Al2S3 (Imm2) was studied in PBEsol, where its volume equals 21 Å³ per atom.
Within PBEsol, Ca2 Mn1 O3 (P$\bar{3}$m1, no. 164) is found to have a volume of 12 Å³ per atom.
Within HSE06+D3(BJ), Cd4Sb3AsBr4 (Cm) (remark: doubtful: it includes the strain energy of another functional's geometry) is found to have an energy of mixing from CdSbBr and CdAsBr in the P21/m structure of -1.950 meV/atom.
Mo1 Pt1 (Pmma, no. 51) (uniaxial [001] strain of -0.5%) was studied in PBEsol, where its volume equals 15 Å³ per atom.
Within PET-MAD-S 1.6 (machine-learned potential), As1 B4 N2 P1 (R3m, no. 160) is found to have a shear modulus (Hill average) of 128.3 GPa, a Young's modulus (Hill average) of 320.1 GPa, an elastic constant C11 of 323.1 GPa, an elastic constant C12 of 164.8 GPa, an elastic constant C13 of 87.09 GPa and an elastic constant C33 of 603.6 GPa.
Within rev-vdW-DF2, Ga1 N1 Sr1 (P4/nmm, no. 129) (uniaxial [100] strain of -3%) is found to have a computed band gap of 0.0 eV.
Sr4SbPBr2 (I-4m2) (at 1 GPa) was studied in r2SCAN, where its computed smallest direct gap equals 1.435 eV.
Nb2 Pd3 Pt3 (C222, no. 21) was studied in PBEsol, where its computed band gap equals 0.0 eV.